compound & system & method & remark & result \\
\hline
the reaction (CH3)2NNH2* → CH3N(CH2)NH2* + H* on Mo(110) precovered with 4.5 N(CH3)2 per nm² & 1.12 nm² cell & rev-vdW-DF2 & this method missed its lab check on clean surfaces' barriers; the barrier may be too high, as the path starts above the reactants' lowest state; the layer rearranges into a higher form than its reference, and a lower one may exist & apparent activation energy relative to the gas-phase reactant 0.41 eV; ΔΔE_TS (covered − clean, each vs. gas phase) 1.69 eV \\
the reaction Ru(acac)2(CO)2* → Ru(acac)(CO)2* + acac* on Ru(0001) precovered with 5.7 CO per nm² & 1.59 nm² cell, acac: acetylacetonate & r2SCAN+rVV10//rev-vdW-DF2 & the same calculation in rev-vdW-DF2 missed its lab check on clean surfaces' barriers; a lower path may have been missed; any barrier to entering the layer is left out; DFT didn't follow the whole path & apparent activation energy relative to the gas-phase reactant -2.45 eV \\
the reaction CH3CH(CH3)OH* → CH3CH(CH3)O* + H* on Rh(111) precovered with 2.5 Me-amd per nm² & 1.57 nm² cell, Me-amd: N,N'-dimethylacetamidinate & r2SCAN+rVV10//rev-vdW-DF2 & the same calculation in rev-vdW-DF2 missed its lab check on clean surfaces' barriers; any barrier to entering the layer is left out; the slab's lower magnetic state isn't used & apparent activation energy relative to the gas-phase reactant -0.32 eV \\
the reaction Ir(EtCp)(chd)* → Ir(EtCp)* + chd* on Ir(111) precovered with 5.6 NH per nm² & 1.61 nm² cell, chd: 1,3-cyclohexadiene & r2SCAN+rVV10//rev-vdW-DF2 & the same calculation in rev-vdW-DF2 missed its lab check on clean surfaces' barriers; the surface itself rearranges; counts from the reactant's rearranged layer; the top may be too high, as its layer is in a higher form than the reactant's; the search may have missed a lower arrangement of the layer; DFT didn't follow the whole path & apparent activation energy relative to the gas-phase reactant 1.37 eV \\